{"formula": "TaB₂ (tantalum diboride)", "sg": "P6/mmm, No. 191", "case": "Moᵢ migration", "xc": "PBEsol on r2SCAN geometries", "remark": "not checked against measurements", "migration barrier within the (001) plane [eV]": 2.80, "upper bound on the migration barrier for three-dimensional diffusion [eV]": 2.90, "formation energy of the highest transition state for Mo migration, referenced to bulk Mo [eV]": 12.41, "relative energy of the true interstitial configuration, referenced to the most stable configuration with the atom on a host site [eV]": 1.97, "diffusion barrier between interstitial sites, excluding paths that rest on a host atom's site [eV]": 0.82}
{"formula": "monoclinic zirconium(IV) oxide", "case": "Ag-on-Zr substitution, total magnetic moment 1 μB for q = -2 and 0 μB for q = -3", "xc": "HISS", "remark": "such values missed their lab check", "E_em^vert (e⁻ capture, initial q = -2) [eV]": 1.41, "vertical optical transition energy for electron ionization at q = -3 [eV]": 4.04}